BeCdZn2S4 in R3m / TPSS / calculated E_g (direct): 1.920 eV
Fe7Al2 in P-3m1, #164 / hybrid DFT (HSE06) / magnetic moment per atom: 2.13 μ_B/atom
BiSeBr in P21/m, #11, shear strain of +1.12% between the [010] and [100] directions / HSE06+D3 / frequency of the lowest Γ-point optical mode (negative values denote imaginary frequencies): 31.36 1/cm
Sc2N in I41/amd / DFT (r2SCAN) / atomic volume: 16.0 Å^3/atom